fluorite silica was studied in DFT-PBEsol, where its structural energy difference relative to the P3221 form equals 1141 meV/atom.
Within DFT (LDA), Se (selenium) [Pbam] (remark: doubtful: it includes the strain energy of another functional's geometry) is found to have a structural energy difference relative to the P3221 form of 74.26 meV/atom.